Calculated properties

Sc2Ir5SiB2 in P4/mbm was studied in r²SCAN, where its ρ_calc equals 13.94 g cm⁻³, its decomposition energy (negative if stable) equals -25 meV per atom, its E_coh per atom equals 7.00 eV per atom and its DOS(EF) equals 0.24 per eV per atom.
Within r²SCAN, PdTlPb6 in I4/m is found to have a heat of formation of -0.07 eV per atom.
Within r²SCAN, MgCo6P4 in I4/mmm is found to have a heat of formation of -0.52 eV per atom.
Within r²SCAN, KLi2AlF6 in C2/m is found to have a net spin moment of 0.00 μ_B/atom.